| Formula | Symmetry | Theory | Result |
|---|---|---|---|
| Fe₃TiO₅ (iron titanium oxide) | P1, No. 1 | r²SCAN+U | maximum local magnetic moment 3.50 μB; saturation magnetisation μ_0M_s 0.97 T; FM stabilisation energy against the most favourable competing order -11 meV per magnetic atom |
| Rb₂HfOF₄ | P4/mmm, No. 123 | r2SCAN meta-GGA | calculated direct band gap 5.28 eV |